Calculated properties

* Al2GeTe in I-42d, No. 122: r²SCAN+rVV10 shear modulus 33 GPa, Young's modulus 82 GPa
* Fe11Ti4O20 in C2/c: r²SCAN+U shear modulus 52 GPa, Young's modulus 140 GPa
* PbHfF8 in I-4m2, No. 119: r2SCAN shear modulus 38 GPa, Young's modulus 99 GPa
* NaFeCuAsTe in P3m1, No. 156: r2SCAN shear modulus 21 GPa, Young's modulus 53 GPa
* L12 Mn3Ge in Pm-3m, No. 221: r2SCAN shear modulus 67 GPa, Young's modulus 160 GPa
* PrCu3ScTc3O12 in R-3, No. 148: r²SCAN+U+rVV10 shear modulus 101 GPa, Young's modulus 264 GPa
* K2NaCr3H12 in C2/c: r2SCAN shear modulus 23 GPa, Young's modulus 55 GPa
* Co2O2(TeO3) in C2/c, No. 15: r²SCAN+rVV10 shear modulus 47.5 GPa, Young's modulus 123 GPa
* Co2N in Pn-3m: r2SCAN shear modulus 18 GPa, Young's modulus 52 GPa
* Ni4GeAs in Pnma, No. 62: r2SCAN shear modulus 38 GPa, Young's modulus 107 GPa
* Re5Os4B in P-6m2, No. 187: r2SCAN shear modulus 240 GPa, Young's modulus 602 GPa
* Fe2Ga2VO8 in C2/m, No. 12: r²SCAN+U shear modulus 72 GPa, Young's modulus 188 GPa
* Zr2FeRh in Fm-3m, No. 225: r2SCAN shear modulus 54 GPa, Young's modulus 143 GPa
* Sc2Cr3Ge4 in Pnma, No. 62: PBEsol shear modulus 99 GPa, Young's modulus 244 GPa
* CuZnIn in Imma, No. 74: r²SCAN+rVV10 shear modulus 22 GPa, Young's modulus 61 GPa
* Pr5As2O10Cl in C2/m, No. 12: r²SCAN+rVV10 shear modulus 41 GPa, Young's modulus 107 GPa